The B<sub>Al</sub>-Ga<sub>Al</sub> complex in AlN (charge +1, spin 1/2, about C1 symmetry, nucleus: N with 4 Al at 1.87 to 1.90 Å, 2.9 Å from the atom with the most spin, the lower in isotropic coupling's size of 2 such) was studied in r2SCAN on HSE06 geometries (remark: in a test radical the isotropic part was over 25% off the all-electron value), where its isotropic ¹⁴N hyperfine coupling a equals 4.50 MHz and its axial ¹⁴N hyperfine coupling b (A∥ = a + 2b) equals 2.54 MHz. Within DD-PBE0 on HSE06 geometries, the B<sub>Ga</sub>-F<sub>N</sub> complex in GaN (charge +1, spin 1/2, about C1 symmetry, nucleus: N with 4 Ga at 1.93 to 1.95 Å, 1.95 Å from the atom with the most spin) (remark: this charge is never the stable one) is found to have an isotropic ¹⁴N hyperfine coupling a of 34.6 MHz, an axial ¹⁴N hyperfine coupling b (A∥ = a + 2b) of 3.09 MHz, a quadrupole coupling eQVzz/h of ¹⁴N of 0.09 MHz and a net spin on the atom (in its Voronoi cell) of 0.071 electrons. The B<sub>N</sub>-H<sub>i</sub> complex in h-BN (at the measured lattice, charge 0, spin 1/2, about Cs symmetry, nucleus: N with 3 B at 1.43 to 1.46 Å, 2.55 Å from the atom with the most spin, mean of 2 alike) was studied in r2SCAN on HSE06 geometries (remark: in a test radical the isotropic part was over 25% off the all-electron value), where its isotropic ¹⁴N hyperfine coupling a equals 4.60 MHz and its axial ¹⁴N hyperfine coupling b (A∥ = a + 2b) equals 1.58 MHz. The Hg<sub>Si</sub> defect in beta-Si<sub>3</sub>N<sub>4</sub> (charge -1, spin 1/2, about Cs symmetry, nucleus: N with 2 Si at 1.65 to 1.66 Å and 1 Hg at 2.07 Å, 3.39 Å from the atom with the most spin, mean of 2 alike) was studied in PBEsol on HSE06 geometries, where its isotropic ¹⁴N hyperfine coupling a equals 1.90 MHz, its axial ¹⁴N hyperfine coupling b (A∥ = a + 2b) equals 4.10 MHz, its quadrupole coupling eQVzz/h of ¹⁴N equals -1.31 MHz and its net spin on the atom (in its Voronoi cell) equals 0.079 electrons. Within PBEsol on HSE06 geometries, the N<sub>O</sub>-Ti<sub>Zr</sub> complex in monoclinic ZrO<sub>2</sub> in P2<sub>1</sub>/c (charge 0, spin 1/2, on the O site with 3 Zr at a mean 2.09 Å, about C1 symmetry, nucleus: N with 1 Ti at 1.96 Å and 2 Zr at 2.18 to 2.24 Å, part of the defect and with the most spin) (remark: this charge is never the stable one) is found to have an isotropic ¹⁴N hyperfine coupling a of 13.6 MHz, an axial ¹⁴N hyperfine coupling b (A∥ = a + 2b) of 31.8 MHz, a quadrupole coupling eQVzz/h of ¹⁴N of 5.62 MHz and a net spin on the atom (in its Voronoi cell) of 0.754 electrons. The Al<sub>Si</sub>-Al<sub>Si</sub> complex in sinoite (Si<sub>2</sub>N<sub>2</sub>O) (charge 0, spin 1, about C1 symmetry, nucleus: N with 2 Si at 1.76 to 1.77 Å and 1 Al at 1.89 Å, 2.91 Å from the atom with the most spin) was studied in DFT-HSE06, where its isotropic ¹⁴N hyperfine coupling a equals 11.3 MHz, its axial ¹⁴N hyperfine coupling b (A∥ = a + 2b) equals 17.5 MHz, its quadrupole coupling eQVzz/h of ¹⁴N equals 4.39 MHz, its field-gradient asymmetry η equals 0.35, its net spin on the atom (in its Voronoi cell) equals 0.736 electrons and its net s spin on the atom (in its PAW sphere) equals 0.017 electrons. The N<sub>O</sub>-N<sub>O</sub> complex in MgO (charge +1, spin 1/2, about D2h symmetry, nucleus: N with 1 N at 1.47 Å and 4 Mg at 1.97 to 2.25 Å, part of the defect and with the most spin, mean of 2 alike) was studied in r2SCAN on HSE06 geometries (remark: this charge is never the stable one; in a test radical the isotropic part was over 25% off the all-electron value), where its isotropic ¹⁴N hyperfine coupling a equals 24.5 MHz and its axial ¹⁴N hyperfine coupling b (A∥ = a + 2b) equals 22.4 MHz. The Cu<sub>Zn</sub>-N<sub>O</sub> complex in ZnO (charge -1, spin 1/2, about C3v symmetry, nucleus: N with 1 Cu at 1.87 Å and 3 Zn at 1.92 Å, part of the defect, 1.87 Å from the atom with the most spin) was studied in DD-PBE0 on HSE06 geometries, where its isotropic ¹⁴N hyperfine coupling a equals 19.7 MHz, its axial ¹⁴N hyperfine coupling b (A∥ = a + 2b) equals 9.23 MHz, its quadrupole coupling eQVzz/h of ¹⁴N equals 1.27 MHz and its net spin on the atom (in its Voronoi cell) equals 0.191 electrons. Within r2SCAN on HSE06 geometries, the N<sub>O</sub>-N<sub>O</sub> complex in monoclinic InGaZnO<sub>4</sub> in P2/m (Ga and Zn ordered in rows, charge +2, spin 1, on the O site with 2 Ga and 2 Zn at a mean 1.99 Å and the O site with 3 In and 1 Zn at a mean 2.12 Å, about C1 symmetry, nucleus: N with 1 N at 1.29 Å, 1 Zn at 2.01 Å and 1 In at 2.22 Å, part of the defect and with the most spin) (remark: the ground state is unsure; in a test radical the isotropic part was over 25% off the all-electron value) is found to have an isotropic ¹⁴N hyperfine coupling a of 29.9 MHz and an axial ¹⁴N hyperfine coupling b (A∥ = a + 2b) of -13.1 MHz. Within DD-PBE0 on HSE06 geometries, the Ga<sub>Al</sub>-N<sub>O</sub> complex in alpha-Al<sub>2</sub>O<sub>3</sub> in R-3c (charge 0, spin 1/2, about C1 symmetry, nucleus: N with 1 Ga at 1.89 Å and 3 Al at 1.89 to 2.03 Å, part of the defect and with the most spin) is found to have an isotropic ¹⁴N hyperfine coupling a of 22.1 MHz, an axial ¹⁴N hyperfine coupling b (A∥ = a + 2b) of 38.9 MHz, a quadrupole coupling eQVzz/h of ¹⁴N of 5.98 MHz and a net spin on the atom (in its Voronoi cell) of 0.828 electrons. The Ti<sub>Hf</sub>-N<sub>i</sub> complex in monoclinic HfO<sub>2</sub> (charge +2, spin 1/2, about C1 symmetry, nucleus: N with 2 O at 1.35 to 1.36 Å, 3 Hf at 2.43 to 2.93 Å and 1 Ti at 2.59 Å, part of the defect and with the most spin) was studied in DD-PBE0 on HSE06 geometries, where its isotropic ¹⁴N hyperfine coupling a equals 42.8 MHz, its axial ¹⁴N hyperfine coupling b (A∥ = a + 2b) equals 42.4 MHz, its quadrupole coupling eQVzz/h of ¹⁴N equals 5.11 MHz and its net spin on the atom (in its Voronoi cell) equals 0.673 electrons.